DFT results

| Compound | Symmetry | Functional | Volume per atom [Å³/atom] |
|---|---|---|---|
| HfMoSe8Ti2 | Cm | rVV10 | 23.1 |